DFT results

According to r2SCAN+rVV10 on rev-vdW-DF2 geometries, an ordered monolayer of the thiol C2H6S (R-SH → RS* + ½ H2, R = ethyl) on clean Rh(111) (remark: not checked against measurements; a small difference, which magnifies errors) has a differential reaction energy per molecule from 4.02 to 4.60 molecules/nm² (negative = favorable) of -1.9 eV and a differential reaction energy per molecule from 4.60 to 5.36 molecules/nm² (negative = favorable) of -1.5 eV.